{"compound": "HfCp2Me2 adsorbed on bare β-Mo2N(001)", "system": "coverage 0.69 per nm², intact", "method": "vdW-DF2", "remark": "partly dissociated, with a bond stretched by over 18%; the surface is metastable, as it has a lower form", "shortest Hf-Mo bond length between adsorbate and surface [Å]": 2.97}